r²SCAN gives silicon substituting for carbon (SiC) in cubic La6In2CO [Fm-3m, No. 225] (sublattice concentration 1/4) (remark: doubtful) an energy of substitution of 1.27 eV.

BEEF-vdW gives iridium substituting for palladium (IrPd) in trigonal Pd-In compound Pd2In3 [P-3m1, No. 164] (sublattice concentration 1/12) (remark: doubtful: it includes the strain energy of another functional's geometry) an energy of substitution of 0.64 eV.